Simulation summary

With transition-state theory on HSE06-D3(BJ)//r2SCAN+rVV10, we obtain for Mo(CO)6 adsorbed on a full inhibitor layer of ethanol (bound by EtOH + OH* → C2H5O* + H2O; 5.4 per nm²), less one molecule per cell, on amorphous Al₂O₃ with 7.2 OH/nm² (supercell area of 1.11 nm²) (remark: not checked against measurements; one patch of a glass that a learned potential made; the slab has a lower form; with estimated vibrations) an activation energy for molecular desorption from the Arrhenius equation at 250 °C of 0.69 eV, a log10 of the molecular desorption rate constant in s⁻¹ at 150 °C of 9.0, a log10 of the molecular desorption rate constant in s⁻¹ at 250 °C of 10.6 and a log10 of the molecular desorption rate constant in s⁻¹ at 350 °C of 11.6.

Calculations on (ethylcyclopentadienyl)(pyrrolyl)ruthenium adsorbed on a full inhibitor layer of butanethiol (bound by BuSH → C4H9S* + ½ H2; 5.7 per nm²), less one molecule per cell, on clean (0001) facet of Ru (supercell area of 1.57 nm²) with transition-state theory on optB88-vdW//r2SCAN+rVV10 (remark: not checked against measurements; with estimated vibrations) yield an activation energy for molecular desorption from the Arrhenius equation at 250 °C of 0.76 eV, a log10 of the molecular desorption rate constant in s⁻¹ at 150 °C of 8.8, a log10 of the molecular desorption rate constant in s⁻¹ at 250 °C of 10.6 and a log10 of the molecular desorption rate constant in s⁻¹ at 350 °C of 11.8.

Calculations on GeCl4 adsorbed on methylated amorphous SiO₂ with 2.8 × 10¹⁴ Si-CH₃/cm² and 1.4 × 10¹⁴ OH/cm² (SiOCH model) (supercell area of 1.45 nm²) with transition-state theory on ωB97M-V//r2SCAN+rVV10 (remark: not checked against measurements; one patch of a glass that a learned potential made; the slab may have a lower form) yield an activation energy for molecular desorption from the Arrhenius equation at 250 °C of 0.41 eV, a log10 of the molecular desorption rate constant in s⁻¹ at 150 °C of 11.0, a log10 of the molecular desorption rate constant in s⁻¹ at 250 °C of 11.9, a log10 of the molecular desorption rate constant in s⁻¹ at 350 °C of 12.5 and a log10 of the molecular desorption rate constant in s⁻¹ at 450 °C of 12.9.

Calculations on bis(cyclopentadienyl)dimethylhafnium adsorbed on a full inhibitor layer of acetic acid (bound by AcOH + NH2* → C2H3O2* + NH3; 4.3 per nm²), less one molecule per cell, on amorphous Si3N4 with 4.3 NH2 and 4.3 NH per nm² (1.16 nm² cell) with transition-state theory on rev-vdW-DF2//r2SCAN+rVV10 (remark: not checked against measurements; one patch of a glass that a learned potential made; the slab has a lower form; with estimated vibrations) yield an activation energy for molecular desorption from the Arrhenius equation at 250 °C of 0.69 eV, a log10 of the molecular desorption rate constant in s⁻¹ at 150 °C of 9.5, a log10 of the molecular desorption rate constant in s⁻¹ at 250 °C of 11.1 and a log10 of the molecular desorption rate constant in s⁻¹ at 350 °C of 12.2.